CuUPO(100) slab [P4/nmm], 7.4 Å thick film by r2SCAN → magnetic moment 0.51 μ_B/atom
MoZrTi2Se7Te [Pm] by MACE-MPA-0 (machine-learned potential) (remark: doubtful: it includes the strain energy of another functional's geometry) → formation energy -0.92 eV/atom
Ca2Pt3Cu intermetallic [R-3m], neutral Pt on the Cu site (Pt_{Cu}), 24-site supercell, all Δμ = 0 relative to the elemental phases by r2SCAN → formation energy E_f -0.62 eV
RhIrLa2B2N2 [P-4m2] by r²SCAN+SOC (remark: doubtful: it includes the strain energy of another functional's geometry) → formation energy -1.24 eV/atom
Zn2Cd3Se3S2 [Cm] by r2SCAN → electron band mass 0.13 m₀
lanthanum zirconium nitride LaZrN2 [R-3m], neutral N self-interstitial (N_{i}), 28-atom supercell by r²SCAN+SOC → electronic density of states near the Fermi level (within about 0.4 eV) 0.237 states/eV per atom
Hf3S4Te2 [C2/m], sheet, 1 layer by r²SCAN+SOC → electronic density of states near the Fermi level (within about 0.2 eV) 0.140 states/eV per atom
GeSi2 [I4_1/amd] by r2SCAN → volume per atom 20.9 A^3/atom
Co3Ag intermetallic [P-6m2] by r2SCAN → calculated VBM–CBM gap 0.00 eV
calcium hafnium sulfide CaHf4S8 [R-3m], substitutional Mo on the Hf site (Mo_{Hf}) (site 1 of 2), on 1 of 8 sublattice sites by PBEsol (remark: doubtful) → electronic density of states near the Fermi level (within about 0.4 eV) 0.328 states/eV per atom, net μ_spin per cell 0.761 Bohr magnetons, maximum spin magnetic moment on a single atom 0.563 Bohr magnetons
lanthanum gold arsenide LaAu3As2 [P-1], (010) surface plane, 14.1 Å thick film by r2SCAN (remark: doubtful) → E_vac − EF 4.30 eV
strontium scandium iron oxide Sr3ScFe2O9 [P-3m1], substitutional La on the Sr site (La_{Sr}) (site 2 of 2), on 1 of 9 sublattice sites by r2SCAN → electronic density of states near the Fermi level (within about 0.4 eV) 0.134 states/eV per atom, spin polarization P close to the Fermi level 76.87 %, net μ_spin per cell 22 Bohr magnetons, maximum spin magnetic moment on a single atom 3.139 Bohr magnetons